In-Ga-O in the amorphous phase (In:Ga at. ratio 1:1), O atom (bonded to 2 In and 2 Ga; 3.84 Å from the defect) at interstitial H (charge -1; as H on metal; nearest metals Ga at 1.7 Å, Ga at 2.0 Å, In at 3.1 Å, In at 3.1 Å and In at 3.3 Å) / HSE06 on r²SCAN geometries (remark: such values missed their lab check; a learned potential made the glass; usually not the lowest form at this charge) / ¹⁷O quadrupolar coupling constant C_Q 3.07 MHz
amorphous indium gallium zinc oxide with an atomic ratio of In:Ga:Zn = 2:3:1, O atom (bonded to 1 In, 1 Ga and 1 Zn at 1.83 to 2.11 Å), defect-free, quenched sample 3 / r²SCAN (remark: such values missed their lab check; a learned potential made the glass) / ¹⁷O quadrupolar coupling constant C_Q 5.07 MHz / asymmetry parameter of the nuclear quadrupole interaction 0.41
am-Ga2O3, O atom (bonded to 3 Ga; 2.39 Å from the defect) at interstitial H (charge +1; as a hydroxyl; nearest metals Ga at 2.3 Å, Ga at 2.6 Å, Ga at 2.7 Å, Ga at 2.7 Å and Ga at 2.9 Å) / LAK on r²SCAN geometries (remark: such values missed their lab check; a learned potential made the glass) / ¹⁷O quadrupolar coupling constant C_Q 4.37 MHz
In-Ga-O in the amorphous phase (In:Ga at. ratio 3:1), O atom (bonded to 2 In and 1 Ga; 2.80 Å from the defect) at an O vacancy holding one H (charge -1; as H on metal; the missing O was bonded to 2 In and 2 Ga; nearest metals Ga at 1.8 Å, In at 2.3 Å, In at 2.6 Å, Ga at 3.4 Å and Ga at 3.5 Å) / r²SCAN (remark: such values missed their lab check; a learned potential made the glass; the structure isn't a minimum in HSE06; it may ionize in a larger cell; metals trap two of the electrons, and in HSE06 such forms are almost never as stable as charge +1; includes a lasting rearrangement of the glass) / ¹⁷O quadrupolar coupling constant C_Q 5.08 MHz / asymmetry parameter of the nuclear quadrupole interaction 0.03
amorphous indium gallium zinc oxide with an atomic ratio of In:Ga:Zn = 5:1:6, O atom (bonded to 2 In and 2 Zn; 3.48 Å from the defect) at an O vacancy holding one H (charge -1; as H on metal; the missing O was bonded to 2 In and 2 Zn; nearest metals Zn at 1.8 Å, In at 1.9 Å, In at 1.9 Å, Zn at 2.5 Å and Zn at 3.1 Å) / r²SCAN (remark: such values missed their lab check; a learned potential made the glass; the structure isn't a minimum in HSE06; metals trap two of the electrons, and in HSE06 such forms are almost never as stable as charge +1) / ¹⁷O quadrupolar coupling constant C_Q 2.87 MHz / asymmetry parameter of the nuclear quadrupole interaction 0.20
In-Ga-O in the amorphous phase (In:Ga at. ratio 1:2), O atom (bonded to 1 In and 2 Ga; 2.56 Å from the defect) at an O vacancy holding one H (charge -1; as H on metal; the missing O was bonded to 1 In and 2 Ga; nearest metals Ga at 1.7 Å, Ga at 1.9 Å, In at 2.2 Å, In at 3.2 Å and Ga at 3.5 Å) / LAK on r²SCAN geometries (remark: such values missed their lab check; a learned potential made the glass; the structure isn't a minimum in HSE06; metals trap two of the electrons, and in HSE06 such forms are almost never as stable as charge +1) / ¹⁷O quadrupolar coupling constant C_Q 4.92 MHz
In-Zn-O in the amorphous phase (In:Zn at. ratio 1:2), O atom (bonded to 2 In and 2 Zn; 3.42 Å from the defect) at interstitial H (charge -1; as a hydroxyl; nearest metals Zn at 2.5 Å, Zn at 2.6 Å, Zn at 2.6 Å, In at 2.7 Å and In at 2.7 Å) / r²SCAN (remark: such values missed their lab check; a learned potential made the glass; it may ionize in a larger cell; metals trap two of the electrons, and in HSE06 such forms are almost never as stable as charge +1; includes a lasting rearrangement of the glass) / ¹⁷O quadrupolar coupling constant C_Q 1.25 MHz / asymmetry parameter of the nuclear quadrupole interaction 0.43
amorphous indium gallium zinc oxide with an atomic ratio of In:Ga:Zn = 3:1:2, O atom (bonded to 2 In and 2 Ga; 3.72 Å from the defect) at an O vacancy holding two H (charge +2; as one H on metal and a hydroxyl; the missing O was bonded to 4 In; nearest metals In at 2.1 Å, In at 2.3 Å, In at 2.3 Å, In at 2.6 Å and Ga at 3.5 Å) / r²SCAN (remark: such values missed their lab check; a learned potential made the glass) / ¹⁷O quadrupolar coupling constant C_Q 3.56 MHz / asymmetry parameter of the nuclear quadrupole interaction 0.46
In-Zn-O in the amorphous phase (In:Zn at. ratio 1:1), O atom (bonded to 2 In and 2 Zn; 2.79 Å from the defect) at interstitial H (charge -1; as H on metal; nearest metals Zn at 1.7 Å, Zn at 1.7 Å, Zn at 2.1 Å, In at 3.4 Å and Zn at 3.5 Å) / r²SCAN (remark: such values missed their lab check; a learned potential made the glass; usually not the lowest form at this charge; includes a lasting rearrangement of the glass) / ¹⁷O quadrupolar coupling constant C_Q 3.37 MHz / asymmetry parameter of the nuclear quadrupole interaction 0.64
amorphous Ga-Zn oxide (Ga:Zn = 1:5), O atom (bonded to 1 Ga and 2 Zn at 1.84 to 1.96 Å) (the lower in coupling of 2 such), defect-free, quenched sample 4 / r²SCAN (remark: such values missed their lab check; a learned potential made the glass) / ¹⁷O quadrupolar coupling constant C_Q 2.65 MHz / asymmetry parameter of the nuclear quadrupole interaction 0.24
amorphous In-Ga-Zn oxide (In:Ga:Zn = 2:1:3), O atom (bonded to 2 In and 2 Zn; 2.50 Å from the defect) at an O vacancy holding two H (charge +2; as one H on metal and a hydroxyl; the missing O was bonded to 4 In; nearest metals In at 2.2 Å, In at 2.2 Å, In at 2.5 Å, Zn at 3.0 Å and In at 3.1 Å) / LAK on r²SCAN geometries (remark: such values missed their lab check; a learned potential made the glass; includes a lasting rearrangement of the glass) / ¹⁷O quadrupolar coupling constant C_Q -2.08 MHz
In-Zn-O in the amorphous phase (In:Zn at. ratio 1:5), O atom (bonded to 1 In and 3 Zn; 3.62 Å from the defect) at an O vacancy with one H 2.7 Å away (charge -1; as H on metal; the missing O was bonded to 4 Zn; the metals nearest to the vacant site are Zn at 1.6 Å, Zn at 1.7 Å, Zn at 1.7 Å, Zn at 2.8 Å and Zn at 3.1 Å) / r²SCAN (remark: such values missed their lab check; a learned potential made the glass; metals trap two of the electrons, and in HSE06 such forms are almost never as stable as charge +1) / ¹⁷O quadrupolar coupling constant C_Q -2.59 MHz / asymmetry parameter of the nuclear quadrupole interaction 0.58